{"compound": "barium lutetium telluride (BaLu2Te4)", "space_group": "R-3m", "method": "r²SCAN+rVV10", "formation energy [eV/atom]": -1.62}
{"compound": "tantalum gold nitride (Ta12Au6N5)", "space_group": "C2/m", "system": "spin-paired calculation", "method": "r2SCAN", "formation energy [eV/atom]": -0.66}
{"compound": "MgPt2Al2 intermetallic", "space_group": "P-3m1", "method": "HSE06", "formation energy [eV/atom]": -1.02}
{"compound": "OSb18Si6Ti30", "space_group": "P-62m", "system": "spin-paired calculation", "method": "r2SCAN", "formation energy [eV/atom]": -0.65}
{"compound": "Bi3S6Sb", "space_group": "Pm", "method": "r²SCAN+rVV10", "formation energy [eV/atom]": -0.39}
{"compound": "samarium ruthenium germanide (Sm4Ru7Ge6)", "space_group": "Im-3m", "method": "r2SCAN", "formation energy [eV/atom]": -0.61}
{"compound": "lanthanum yttrium bismuth oxide (La6YBiO12)", "space_group": "R-3", "method": "r²SCAN+rVV10", "formation energy [eV/atom]": -3.43}
{"compound": "scandium indium telluride (ScInTe2)", "space_group": "R-3m", "method": "r2SCAN", "formation energy [eV/atom]": -1.00}
{"compound": "CaCu15Ga15Te32Zn", "space_group": "P1", "method": "HSEsol", "formation energy [eV/atom]": -0.43}
{"compound": "zirconium titanium tin oxide (ZrTiSn2O6)", "space_group": "R3", "method": "HSE06", "formation energy [eV/atom]": -2.48}
{"compound": "As15Ge8NaSeZn7", "space_group": "P1", "method": "r2SCAN", "formation energy [eV/atom]": -0.23}
{"compound": "CF2O4S", "space_group": "Cmm2", "method": "r²SCAN+rVV10", "formation energy [eV/atom]": -1.55}
{"compound": "FHSeSi", "space_group": "Pm", "method": "r²SCAN+rVV10", "formation energy [eV/atom]": -1.22}
{"compound": "manganese rhodium zinc antimonide (MnRh2ZnSb)", "space_group": "P4/nmm", "method": "r2SCAN", "formation energy [eV/atom]": -0.47}
{"compound": "tantalum niobium aluminum boride (Ta2NbAl3B12)", "space_group": "P6/mmm", "method": "r2SCAN", "formation energy [eV/atom]": -0.39}
{"compound": "hafnium tin oxide (HfSn2O6)", "space_group": "Pmma", "method": "HSE06", "formation energy [eV/atom]": -2.32}
{"compound": "CoNi4Be2Bi intermetallic", "space_group": "P4/nmm", "method": "r2SCAN", "formation energy [eV/atom]": -0.14}
{"compound": "(H3O)8NiSn3Cl24·32H2O", "space_group": "P-1", "method": "r²SCAN+rVV10", "formation energy [eV/atom]": -1.07}
{"compound": "barium bismuth oxide (BaBiO3)", "space_group": "Pnnm", "method": "r2SCAN", "formation energy [eV/atom]": -1.92}
{"compound": "tetragonal BFe3", "space_group": "I-4", "method": "r2SCAN", "formation energy [eV/atom]": -0.15}
{"compound": "sodium thorium sulfide (NaTh2S3)", "space_group": "C2/m", "method": "r2SCAN", "formation energy [eV/atom]": -1.93}
{"compound": "AsSSbTe2", "space_group": "P21/c", "method": "HSE06+D3", "formation energy [eV/atom]": -0.05}
{"compound": "ordered InSb0.25As0.75", "space_group": "Pmn21", "method": "r²SCAN+rVV10", "formation energy [eV/atom]": -0.30}
{"compound": "Pd3Cu intermetallic", "space_group": "Cmmm", "method": "r2SCAN", "formation energy [eV/atom]": -0.05}
{"compound": "L12 HfPt3", "method": "r2SCAN", "formation energy [eV/atom]": -1.15, "measured": "HfPt3 (P63/mmc): formation enthalpy = -513 kJ/mol, or -1.33 eV/atom (298 K)"}
{"compound": "ZrMo2O8", "space_group": "Pmn21", "method": "HSE06", "formation energy [eV/atom]": -2.39}
{"compound": "Ba2PdAu2 intermetallic", "space_group": "Cmcm", "method": "r2SCAN", "formation energy [eV/atom]": -0.74}
{"compound": "manganese nitride (MnN)", "space_group": "P4", "method": "r2SCAN", "formation energy [eV/atom]": -0.57}
{"compound": "N33Sc7TaTi22W3", "space_group": "Cm", "method": "r2SCAN", "formation energy [eV/atom]": -1.80}
{"compound": "Ca8La8MnFe8Ta7O48", "space_group": "P1", "method": "r²SCAN+U", "formation energy [eV/atom]": -3.11}
{"compound": "β-PbO", "space_group": "Pbcm", "method": "HSE06+D3", "formation energy [eV/atom]": -1.04, "measured": "formation enthalpy = -217.3 kJ/mol (massicot (yellow), 298.15 K)"}
{"compound": "Mn2P", "space_group": "Pnma", "method": "r2SCAN", "formation energy [eV/atom]": -0.55}